{"compound": "an O vacancy holding one H in amorphous In-Sn oxide (In:Sn = 1:1)", "system": "mean over sites", "method": "r2SCAN meta-GGA", "remark": "a learned potential made the glass; not checked against measurements; leaves out levels buried in the valence band, so may be too shallow; some of its traps are shallow in r2SCAN, and may ionise in a larger cell", "occupied defect-state KS energy minus CBM energy, charge -1 [eV]": -0.01}
{"compound": "H interstitial in an amorphous Sn-Zn mixed oxide (Sn:Zn = 2:1 by moles of metal)", "system": "averaged over sites", "method": "r2SCAN meta-GGA", "remark": "a learned potential made the glass; not checked against measurements; leaves out levels buried in the valence band, so may be too shallow; some of its traps are shallow in r2SCAN, and may ionise in a larger cell", "filled Kohn-Sham defect level relative to the conduction band minimum, charge -1, as a hydroxyl beside two trapped electrons [eV]": -0.36}
{"compound": "interstitial H in amorphous In-Sn-Zn oxide (In:Sn:Zn = 4:1:1)", "system": "mean over sites", "method": "HSE06 (relaxed in HSE06)", "remark": "a learned potential made the glass; not checked against measurements; leaves out levels buried in the valence band, so may be too shallow; some of its traps are shallow in r2SCAN, and may ionise in a larger cell", "filled Kohn-Sham defect level relative to the conduction band minimum, charge -1, as a hydroxyl beside two trapped electrons [eV]": -0.72}